Simulation summary

substitutional C on an O site near the amorphous SiO2/amorphous InGaZnO4 interface, 6.7 Å from interface 2 on the amorphous InGaZnO4 side / r2SCAN (remark: one site in one model; shallow levels aren't counted; includes a wider rearrangement of the stack; its depth differs with its charge) / stable charge across the gap of amorphous InGaZnO4: 6 e